Computed values

Ni5Ir4 (I4/mmm) by r2SCAN -> incompressibility 275 GPa
TiMoGaC (P-3m1) by r2SCAN -> incompressibility 178 GPa
Magnéli phase V5O9 (P-1) by r²SCAN+U -> incompressibility 194 GPa
MgVO3 (Pnma) by r²SCAN+U -> incompressibility 199 GPa
Hf5Rh3 (P4/mmm) by r2SCAN -> incompressibility 165 GPa
Cs3Sr2Br7 (I4/mmm) by r2SCAN -> incompressibility 15 GPa
SrCu4Al6 (P-6m2) by r2SCAN -> incompressibility 96 GPa
Y3MgN (Pm-3m) by r2SCAN -> incompressibility 75 GPa